Simulation summary

crystal  space group  system  theory  remark  result
C-type yttrium oxide  -  Ru(Y), Wyckoff 8a site, 6-fold coordinated by O, mean neighbour distance 2.28 Å  r2SCAN with HSE06 band edges  less sure for a partly filled d or f shell; the host's gap may be too narrow  (+2/+1) defect level above the top of the valence band 2.13 eV; (+2/+1) defect level below the bottom of the conduction band 3.52 eV; (+1/0) defect level above the top of the valence band 3.06 eV; donor ionization energy (+1/0) 2.60 eV; acceptor ionization energy (0/-1) 3.88 eV; (0/-1) defect level below the bottom of the conduction band 1.77 eV
vacancy of S beside a vacancy of S in the same plane in free-standing monolayer MoSSe (Janus 2H)  -  -  rev-vdW-DF2  such values missed their lab check  (-1/-2) defect level above the top of the valence band 2.27 eV; (-1/-2) defect level below the bottom of the conduction band -0.65 eV; (-1/-2) transition level referenced to vacuum -3.60 eV
HfO2 (hafnium oxide)  No. 29  N(i)  DD-RSH-CAM  a lower state may be missing; a charge may not be stable; this method missed its lab check  (+3/+2) defect level above the top of the valence band 2.17 eV; (+3/+2) defect level below the bottom of the conduction band 4.93 eV; (+2/+1) defect level above the top of the valence band 2.22 eV; (+2/+1) defect level below the bottom of the conduction band 4.88 eV
one Mo interstitial in phosphorus-doped silica glass with one P per eight Si  -  lowest-energy site per supercell, averaged over supercells  HSE06 on r2SCAN geometries  not checked against measurements; the glass is a bond-switching model  (+3/+2) defect level above the top of the valence band 1.37 eV